According to r²SCAN, averaged at 300 K, I4PbSn (P21/m) has a mean hole effective mass mh* of 0.65 m_0.
At the r²SCAN level, B2K3Pd7 (R-3m) shows a r.m.s. velocity on the Fermi surface of 5.62 10⁵ m/s and an intermediate plasma frequency ωp normalized to the smallest ωp of 1.3.
At the r²SCAN level, Na2Nb2O21P6 (P63/m) shows a formation energy of -2.51 eV/atom.
According to PBEsol with the coupling to phonons, NaLiAgSn (F-43m) has an electronic heat capacity coefficient γel of 4.16 mJ/(mol K²).
At the DD-r²SCANH level, NaO6ScTi2 (Pmn21) shows a computed energy gap of 4.56 eV.
At the r²SCAN+rVV10 level, BaBi2Na4 (R3m) shows a computed smallest direct gap of 0.57 eV.
At the r²SCAN level, F15OSn6Ta (Cc) shows a high-frequency relative permittivity of 3.23.
At the r²SCAN+rVV10 level, As2O3Te2Cl8 (I41/amd) shows a computed smallest direct gap of 3.06 eV.